Within hybrid DFT (HSE06), Br on F's site in rutile MgF2 (P42/mnm) is found to have a lowest stable charge state of 0.00 e.

Within DD-RSH-CAM, Gd on Mo's site in 2H-MoTe2 (P63/mmc) (remark: a charge may not be stable; this method missed its lab check) is found to have a lowest stable charge state of -3 e.

Within r2SCAN with HSE06 band edges, Ru_Ga in ordered Ga0.75Al0.25P (P-43m, no. 215) (an ordered alloy) (remark: a charge may not be stable) is found to have a lowest stable charge state of -2 e.

Within DD-RSH-CAM, Au_Ge in ordered GeSe0.25S0.75 (P-1, no. 2) (an ordered alloy, on the 2i site with 2 S + 1 Se neighbours at a mean 2.48 Å) (remark: this method missed its lab check) is found to have a lowest stable charge state of -3 e.

K_Hf in hafnon (hafnium silicate) was studied in r2SCAN with HSE06 band edges (remark: a further charge may be stable), where its lowest stable charge state equals -3 e.

In_Sn in ordered inverse spinel zinc orthostannate (P4122, no. 91) was studied in DD-RSH-CAM (remark: this method missed its lab check), where its lowest stable charge state equals -1 e.

Er on Mg's site in Mg3CdTe4 (P-43m) (an ordered alloy) was studied in DD-RSH-CAM (remark: this method missed its lab check), where its lowest stable charge state equals -1 e.

Pt_Be in wurtzite beryllium oxide was studied in DD-RSH-CAM (remark: a further charge may be stable), where its lowest stable charge state equals -4 e.

Within DD-RSH-CAM, Pd_i in ordered Hf0.5Zr0.5O2 (P-1, no. 2) (an ordered alloy) (remark: a lower state may be missing; a charge may not be stable; the carriers may be the host's own; a further charge may be stable; this method missed its lab check) is found to have a lowest stable charge state of -3 e.

Within DD-RSH-CAM, C_i in monoclinic hafnium oxide (remark: a lower state may be missing; a further charge may be stable; this method missed its lab check) is found to have a lowest stable charge state of -2 e.

P_i in ordered Mg0.25Zn0.75Se (P-43m, no. 215) (an ordered alloy) was studied in DD-RSH-CAM (remark: a lower state may be missing; this method missed its lab check), where its lowest stable charge state equals -1 e.

Within r2SCAN with HSE06 band edges, Ir_Zn in ordered ZnSe0.25S0.75 (P-43m, no. 215) (an ordered alloy) (remark: a charge may not be stable) is found to have a lowest stable charge state of -2 e.

Hf on Mg's site in MgAl2O4 spinel (Fd-3m) was studied in hybrid DFT (HSE06) (remark: a further charge may be stable), where its lowest stable charge state equals -1 e.

Within hybrid DFT (HSE06), Rh_Pb in galena (lead sulfide) (Fm-3m, no. 225) (remark: a charge may not be stable; a further charge may be stable; this method missed its lab check) is found to have a lowest stable charge state of -2 e.

As_In in ordered In0.5Al0.5P (P-4m2, no. 115) was studied in r2SCAN with HSE06 band edges (remark: a charge may not be stable), where its lowest stable charge state equals -2 e.

Within r2SCAN with HSE06 band edges, Ga on Ti's site in Pb2ZrTiO6 (R3m) (remark: a further charge may be stable; this method missed its lab check) is found to have a lowest stable charge state of -1 e.

Mo_Zn in zincblende zinc telluride was studied in hybrid DFT (HSE06), where its lowest stable charge state equals -1 e.

Within DD-RSH-CAM, Rh on B's site in zinc-blende BP (F-43m) is found to have a lowest stable charge state of -1 e.

Within hybrid DFT (HSE06), F_Se in cristobalite-like germanium diselenide (I-42d, no. 122) (remark: a charge may not be stable; this method missed its lab check) is found to have a lowest stable charge state of -3 e.

Fe_Mg in ordered Mg0.5Zn0.5Se (P-4m2, no. 115) (an ordered alloy) was studied in r2SCAN+rVV10 with HSE06 band edges (remark: a charge may not be stable; this method missed its lab check), where its lowest stable charge state equals -1 e.

Pt_La in hexagonal lanthanum oxide (P-3m1, no. 164) was studied in r2SCAN with HSE06 band edges (remark: a further charge may be stable), where its lowest stable charge state equals -3 e.

Cl_Te in trigonal tellurium was studied in DD-RSH-CAM (remark: a charge may not be stable; this method missed its lab check), where its lowest stable charge state equals -1 e.

Within DD-RSH-CAM, Ir_Y in YAG (YAG) is found to have a lowest stable charge state of -2 e.

Within DD-RSH-CAM, F on P's site in zinc-blende GaP (F-43m) (remark: a charge may not be stable; a further charge may be stable) is found to have a lowest stable charge state of -2 e.